Computed values

At the B2GP-PLYP-D3(BJ)//ωB97X-D3(BJ) level, gaseous MoCpMe (name: (cyclopentadienyl)(methyl)molybdenum) (remark: not checked against measurements) shows an IE_v of 6.39 eV, an adiabatic ionization energy (AIE) of 6.18 eV, an adiabatic electron affinity of 0.64 eV and a vertical detachment energy of the anion of 0.91 eV.